First-principles data

When a Cl atom (in Cl3Si; bonded to Si; Cl-Si 2.02 Å; one of 2 alike) of the adsorbed product of the step Si2Cl6 → SiCl3* + SiCl3* (SiCl3 = trichlorosilyl) on bare wurtzite ZnO(10-10) (coverage 0.75 per nm²) is calculated with PBEsol ΔSCF on r2SCAN+rVV10 geometries (remark: not checked against measurements; the product may have lower forms), the core-level Cl 2p3/2 binding-energy shift (relative to Cl bonded to Si in gaseous Si2Cl6) is -1.04 eV. When a Cl atom (in ClSi; bonded to Si) of reacted Si2Cl6 (split into ClSi (on Ta), 5 × Cl (on Ta) and Si (on Ta)) on bare Ta(110) (coverage 0.81 per nm²) is calculated with PBEsol ΔSCF on r2SCAN+rVV10 geometries (remark: not checked against measurements; other products may be lower), the core-level Cl 2p3/2 binding-energy shift (relative to Cl bonded to Si in gaseous Si2Cl6, after adding the adsorbate-free surface's work function) is -2.73 eV. When a Cl atom (in BCl2; bonded to B; one of 2 alike) of reacted BCl3 (split into BCl2 (on O) and CH3Cl (with CH3 from the slab, with no bond to the surface)) on α-cristobalite SiO2(101) with a surface OCH3 density of 4.9 nm⁻² (coverage 0.61 per nm²) is calculated with HSE06 ΔSCF on r2SCAN+rVV10 geometries (remark: not checked against measurements; other products may be lower), the core-level Cl 2p3/2 binding-energy shift (relative to Cl bonded to B in gaseous BCl3) is -2.09 eV. We ran PBEsol ΔSCF on r2SCAN+rVV10 geometries on a Cl atom (bonded to 3 Co of the surface; one of 3 alike) of reacted InCl3 (split into In (on Co) and 3 × Cl (on Co)) on bare Co(0001) (coverage 1.19 per nm²) (remark: not checked against measurements; other products may be lower) and found that its core-level Cl 2p3/2 binding-energy shift (relative to Cl bonded to In in gaseous InCl3, after adding the adsorbate-free surface's work function) is -2.07 eV.